{"compound": "MgP2O6", "space_group": "C2/c", "method": "DFT (r2SCAN)", "elastic modulus c44 [GPa]": 69.0, "elastic modulus c55 [GPa]": 45.9, "elastic modulus c66 [GPa]": 50.1, "elastic modulus c15 [GPa]": 1.5, "elastic modulus c25 [GPa]": -5.6, "elastic modulus c35 [GPa]": 1.5}
{"compound": "YBiRuO6 (yttrium bismuth ruthenium oxide)", "space_group": "#163", "method": "DFT (r2SCAN)", "incompressibility [GPa]": 106}
{"compound": "La3Ga3Ge2 (lanthanum gallium germanide)", "space_group": "#63", "method": "DFT (r2SCAN)", "germanium electric field gradient (Vzz) [×10²¹ V/m²]": -9.16, "EFG asymmetry parameter η at the Ge site": 0.39, "absolute value of eQV_zz/h at the germanium nucleus [MHz]": 43.4, "highest zero-field quadrupole resonance frequency of the Ge nuclei [MHz]": 7.14}
{"compound": "Ba-Zn-In compound Ba2Zn2In", "space_group": "#12", "method": "DFT (r2SCAN)", "electron occupation of the 5p subshell per indium atom": 3.4, "normalized first moment of the occupied In 5p projected density of states about EF [eV]": -1.52}